Calculated properties

Compound & Space group & System & lab value & Theory & Remark & Result \\
\hline
Mg3Au2Zn9 & Immm & - & - & r2SCAN meta-GGA & - & electric field gradient V$_{zz}$ at Au 17.2 ×10²¹ V/m²; EFG asymmetry parameter η at the Au site 0.36; abs(C$_{Q}$) for Au 228 MHz; maximum gold nuclear quadrupole resonance (NQR) frequency 116 MHz \\
CoRh2Ir & Pmmm & - & - & r2SCAN meta-GGA & - & electric field gradient V$_{zz}$ at Ir 2.31 ×10²¹ V/m²; EFG asymmetry parameter η at the Ir site 0.08; abs(C$_{Q}$) for Ir 45.6 MHz; maximum iridium nuclear quadrupole resonance (NQR) frequency 22.8 MHz \\
Ge(TeO3)2 & P21/c & Sb on Ge's site, in the growth that favours it most & - & r2SCAN with HSE06 band edges & - & formation energy ΔE$_{f}$ with the Fermi level at the center of the bandgap 0.11 eV \\
Gd1 Nb2 O6 & P-1 & - & - & r2SCAN shifted to the HSE06 gap & - & absorption threshold for vertical transitions at α = 10 μm⁻¹ 1.35 eV; linear absorption coefficient (direct transitions, 589 nm) 13 per μm \\
layered perovskite Sr$_{2}$IrO$_{4}$ & - & - & saturation moment per atom = 0.02 μB (weak ferromagnetic net moment from canted spins) & r2SCAN meta-GGA & - & net magnetization 0.14 μB per atom \\
As4 Bi6 Hg1 O20 & P-1 & - & - & r2SCAN meta-GGA & - & electric field gradient V$_{zz}$ at Hg -32.3 ×10²¹ V/m²; EFG asymmetry parameter η at the Hg site 0.88; abs(C$_{Q}$) for Hg 302 MHz; maximum mercury nuclear quadrupole resonance (NQR) frequency 169 MHz \\
Ta2Pt9Cu & P4/mmm & - & - & r2SCAN meta-GGA & - & electric field gradient V$_{zz}$ at Ta -1.19 ×10²¹ V/m²; abs(C$_{Q}$) for Ta 90.8 MHz; maximum tantalum nuclear quadrupole resonance (NQR) frequency 19.5 MHz \\
Sr4Zn6F19 & I23 & at 300 K & - & r2SCAN meta-GGA & metallic, and in good metals electrons carry most of the heat; the lattice part leaves out scattering by electrons, so may be too high & lattice thermal conductivity κ$_{L}$ for 100 nm grains 1.3 W/mK; volumetric heat capacity at constant volume 2.87 MJ/(m³ K); specific-heat-weighted anharmonic phonon linewidth in percent of frequency 7.5; 100 × F$_{cubic}$/F$_{harmonic}$ at classical thermal displacements 29 \\
Cu2GaBS4 & I-4 & - & - & GW (G0W0@r2SCAN) & - & theoretical energy gap 3.14 eV \\
In1 Nb1 O6 Sr2 & P2$_{1}$/c & indium monovacancy & - & r2SCAN with HSE06 band edges & - & charge-state transition level (3+/2+) referenced to the VBM 1.09 eV; charge-state transition level (3+/2+) under the CBM 4.19 eV; charge-state transition level (2+/+) referenced to the VBM 1.17 eV; charge-state transition level (2+/+) under the CBM 4.11 eV; charge-state transition level (+/0) referenced to the VBM 1.41 eV; donor ionization energy (+/0) 3.86 eV \\
HfSiO4 & I41/amd & Al on Si's site next to La on Hf's site & - & HSE06 hybrid DFT & Al_Si–La_Hf can rearrange into a lower defect & acceptor ionization energy (0/−) 0.67 eV; charge-state transition level (0/−) under the CBM 6.57 eV \\
Ca2 Ir1 Sn2 & C2/m & - & - & r2SCAN meta-GGA & - & electric field gradient V$_{zz}$ at Ir 16.1 ×10²¹ V/m²; EFG asymmetry parameter η at the Ir site 0.37; abs(C$_{Q}$) for Ir 317 MHz; maximum iridium nuclear quadrupole resonance (NQR) frequency 162 MHz \\
Al5 Au1 Te8 & P-42m & Mössbauer hyperfine parameters of 197Au & - & r2SCAN+rVV10 & - & Au quadrupole splitting -0.29 mm/s; electric field gradient V$_{zz}$ at Au -2.77 ×10²¹ V/m²; EFG asymmetry parameter η at the Au site 0.00 \\
C1 La1 Mg1 Y2 & P4/mmm & - & - & r2SCAN meta-GGA & - & electric field gradient V$_{zz}$ at C -0.04 ×10²¹ V/m² \\
Ge1 Ir3 Mg2 & R-3m & - & - & r2SCAN meta-GGA & - & bulk elastic modulus 184 GPa \\
La1 Mg1 Sc2 & Immm & - & - & r2SCAN meta-GGA & - & Θ$_{CW}$ -15 K \\
In1 P1 S4 & I-4 & substitutional manganese on the indium site, at the allowed chemical potentials that minimize its formation energy & - & r2SCAN with HSE06 band edges & - & formation energy ΔE$_{f}$ with the Fermi level at the center of the bandgap 0.24 eV \\
S2 Sc1 Tl1 & P6$_{3}$/mmc & - & - & HSE06 + spin-orbit coupling & - & a-axis Seebeck coefficient α$_{a}$ (undoped, T = 600 K) 60 uV/K; intrinsic c-axis thermopower at 600 K 969 uV/K \\
Pd1 Pt6 Rh1 & P4/mmm & - & - & r2SCAN + spin-orbit coupling & - & magnetocrystalline anisotropy K -2.58 MJ/m³; magneto-crystalline anisotropy energy E$_{MCA}$ -1.9 meV per magnetic atom \\
Cu2 Si1 Te3 & Cc & - & - & r2SCAN+rVV10 and r2SCAN & - & hole polaron effective mass 0.23 mₑ \\
O2 Sm2 Te1 & I4/mmm & - & - & r2SCAN meta-GGA & - & enthalpy of formation -3.22 eV per atom \\
Rb3AuSe2 & R-3c & - & - & r2SCAN+rVV10 & - & abs(C$_{Q}$) for Au 713 MHz; maximum gold nuclear quadrupole resonance (NQR) frequency 357 MHz \\
Ag1 Hg1 I2 & P-1 & - & - & r2SCAN+rVV10 & - & electric field gradient V$_{zz}$ at Hg -55.1 ×10²¹ V/m²; EFG asymmetry parameter η at the Hg site 0.05; abs(C$_{Q}$) for Hg 515 MHz; maximum mercury nuclear quadrupole resonance (NQR) frequency 258 MHz \\
Cl8 Hg3 Mg1 & R-3m & - & - & r2SCAN+rVV10 & - & electric field gradient V$_{zz}$ at Hg 5.99 ×10²¹ V/m²; EFG asymmetry parameter η at the Hg site 0.14 \\
Co1 Ir1 Mg1 Nb1 & F-43m & Mössbauer hyperfine parameters of 193Ir & - & r2SCAN meta-GGA & - & Ir quadrupole splitting -0.18 mm/s; electric field gradient V$_{zz}$ at Ir -1.16 ×10²¹ V/m²; EFG asymmetry parameter η at the Ir site 0.00 \\
In0.1875Ga0.8125N/In0.25Al0.5Ga0.25N on In0.1875Ga0.8125N(0001) & - & - & - & HSE06 + spin-orbit coupling & the electron barrier from the first layer into the second missed its lab check & E$_{c}$(second layer) - E$_{c}$(first layer) 0.340 eV \\
wolframite-type ScTaO$_{4}$ & - & substitutional tungsten on the tantalum site, at the allowed chemical potentials that minimize its formation energy & - & r2SCAN with HSE06 band edges & - & formation energy ΔE$_{f}$ with the Fermi level at the center of the bandgap -0.75 eV \\
bixbyite In2O3 & Ia-3 & interstitial Cr & - & r2SCAN with HSE06 band edges & further charges may be stable & ZPL energy for electron capture by the +4 charge state 2.28 eV; d$_{FC}$ (electron capture, initial charge state +4) 1.06 eV; average phonon energy ⟨ħω⟩ for electron trapping at a defect of charge +4 58 meV; lower-bound estimate of the Huang–Rhys parameter S for electron trapping in charge state +4 18.2; classical barrier for electron capture by multiphonon emission at a center of charge +4 0.35 eV; PL peak position for radiative electron capture by the +4 charge state 1.22 eV \\
high-pressure clinoenstatite (MgSiO$_{3}$) & C2/c & substitutional cerium on the magnesium site, crystallographic site 4e at (0, 0.73, 0.25), synthesis conditions most favoring the defect & - & r2SCAN with HSE06 band edges & - & formation energy ΔE$_{f}$ with the Fermi level at the center of the bandgap 0.73 eV \\
Cu1 In2 Mn1 Se4 & I-42m & - & - & r2SCAN + spin-orbit coupling & - & Mn orbital moment for magnetization along the c axis 0.025 μ_B; m$_{L}$(Mn) with spins along the a direction 0.016 μ_B \\
O3 W1 & P-42$_{1}$m & substitutional nickel on the tungsten site, at the allowed chemical potentials that minimize its formation energy & - & r2SCAN with HSE06 band edges & further charges may be stable; The perfect crystal gains by a distortion that a defect or a carrier set off in another calculation, so it is probably unstable at 0 K, and these numbers are for the undistorted form & formation energy E$_{f}$ of the defect with charge -2 for a Fermi level at the top of the valence band 8.50 eV \\
H4 Ir1 Mg1 Na1 & P2$_{1}$/m & - & - & r2SCAN meta-GGA & - & electric field gradient V$_{zz}$ at Ir -15.3 ×10²¹ V/m²; EFG asymmetry parameter η at the Ir site 0.22; abs(C$_{Q}$) for Ir 301 MHz; maximum iridium nuclear quadrupole resonance (NQR) frequency 152 MHz \\